Calculated properties

When TmPt2B [P6222] is calculated with r2SCAN, the (ρλ)_max (worst transport axis) is 71.9 ×10⁻¹⁶ Ω m².
When buergerite (NaFe<sub>3</sub>Al<sub>6</sub>Si<sub>6</sub>O<sub>30</sub>B<sub>3</sub>F) is calculated with r²SCAN+U, the ⟨V<sub>Bader</sub>⟩(Na) is 9.0 Å³, the ⟨V<sub>Bader</sub>⟩(Fe) is 7.9 Å³, the ⟨V<sub>Bader</sub>⟩(Al) is 3.2 Å³, the ⟨V<sub>Bader</sub>⟩(Si) is 2.7 Å³, the ⟨V<sub>Bader</sub>⟩(B) is 1.4 Å³ and the ⟨V<sub>Bader</sub>⟩(O) is 14.5 Å³.
When intermetallic MgIn<sub>4</sub> [P4/mmm] is calculated with r2SCAN, the elastic shear modulus is 8.7 GPa, the Young's modulus of elasticity is 24.4 GPa, the Poisson's ratio ν is 0.41, the crystal density is 6.50 g/cm^3, the bulk modulus is 44.3 GPa and the universal elastic anisotropy (A<sub>U</sub>) is 0.36.
When intermetallic V<sub>4</sub>FeRu<sub>3</sub> [Pmmm] is calculated with r2SCAN (remark: metallic, and in good metals electrons carry most of the heat), the B/G ratio is 2.58, the longitudinal elastic wave velocity (v<sub>l</sub>) is 6.22 km/s, the shear-wave speed c<sub>s</sub> is 3.14 km/s, the v<sub>m</sub> is 3.52 km/s, the Θ<sub>D</sub> is 444 K and the minimum lattice contribution to the thermal conductivity is 1.2 W m-1 K-1.